Simulation summary

We ran r2SCAN+SOC on Y<sub>6</sub>Si<sub>2</sub>SbTe<sub>3</sub> in No. 2 and found that its near-Fermi-level density of states (DOS, window half-width ≈ 0.4 eV) is 0.233 states/eV per atom. We ran r2SCAN on an In<sub>3</sub>BiSe(100) slab in No. 11 (thickness t = 13.0 Å) (remark: doubtful) and found that its electron work function is 4.57 eV. We ran PBEsol on a (10-11) slab of Zn<sub>4</sub>Al (t<sub>film</sub> ≈ 10 Å, surface ∥ parent {733}_cubic) and found that its lattice constant a is 2.779 Å, its b-axis length is 21.89 Å, its ⟨d<sub>NN</sub>⟩ is 2.586 Å and its thickness between the outermost atoms is 9.239 Å. We ran PBEsol on a (0001) film of AuCu2Sn4 (about 9 Å thick (on the ordered crystal's own axes), with In for the outermost Sn) and found that its ⟨d<sub>NN</sub>⟩ is 2.660 Å, its thickness between the outermost atoms is 6.896 Å and its distance from a substituent to the closest unsubstituted atom of the slab is 2.654 Å. When La<sub>3</sub>GaC in No. 12 is calculated with r2SCAN, the near-Fermi-level density of states (DOS, window half-width ≈ 0.4 eV) is 0.769 states/eV per atom. We ran PBEsol on the (110) surface of Fe2PtPdNi2 in P4/mmm (7.4 Å film) and found that its near-Fermi-level density of states (DOS, window half-width ≈ 0.2 eV) is 1.052 states/eV per atom, its spin polarisation of the electronic states near the Fermi level is -65.10 % and its largest single-site spin moment (m<sub>max</sub>) is 3.045 μB. When MgGePAs in No. 24 is calculated with PBEsol, the heat of formation is -0.26 eV atom⁻¹. We ran PBEsol on SrLaBiZrO<sub>6</sub> in No. 146 and found that its mixing energy relative to SrBi<sub>2</sub>ZrO<sub>6</sub> and SrLa<sub>2</sub>ZrO<sub>6</sub> in the R3 structure is -6.747 meV atom⁻¹. When TaPO<sub>5</sub> in No. 129 is calculated with r2SCAN, the heat of formation is -2.84 eV atom⁻¹. We ran r2SCAN on Cd<sub>2</sub>SnGePSb<sub>3</sub> in No. 1 and found that its theoretical density is 5.495 g cm⁻³, its ⟨d<sub>NN</sub>⟩ is 2.556 Å, its lattice constant a is 6.288 Å, its b-axis length is 6.359 Å, its unit-cell parameter c is 7.538 Å and its avg. distance from Sn to its 4 NNs is 2.758 Å. We ran HSE06 on a CoAl<sub>5</sub>(10-10) slab in No. 164 (thickness t = 7.3 Å) and found that its theoretical E<sub>g</sub> is 0.00 eV. When a Cd<sub>2</sub>Hg<sub>2</sub>ZnTe<sub>5</sub>(100) slab in No. 119 (thickness t = 9.1 Å) is calculated with HSE06, the theoretical E<sub>g</sub> is 1.61 eV. When a Ti<sub>8</sub>Nb(001) slab in No. 139 (thickness t = 4.0 Å) is calculated with HSE06, the near-Fermi-level density of states (DOS, window half-width ≈ 0.2 eV) is 0.706 states/eV per atom. We ran r2SCAN+rVV10 on HfTi<sub>2</sub>RuO<sub>8</sub> in No. 47 (remark: not the ground state) and found that its near-Fermi-level density of states (DOS, window half-width ≈ 0.4 eV) is 0.126 states/eV per atom, its spin polarisation of the electronic states near the Fermi level is -96.50 % and its largest single-site spin moment (m<sub>max</sub>) is 1.254 μB. We ran r2SCAN+rVV10 on vanadium incorporated on the Mo sublattice in YMoN<sub>3</sub> in No. 15 (substituted fraction x = 1/8) and found that its theoretical largest gap near E<sub>F</sub> is 1.764 eV and its theoretical highest occupied to lowest unoccupied eigenvalue gap is 0.434 eV. We ran LDA on Ca<sub>5</sub>Zn<sub>2</sub>Al in No. 69 and found that its near-Fermi-level density of states (DOS, window half-width ≈ 0.4 eV) is 0.867 states/eV per atom.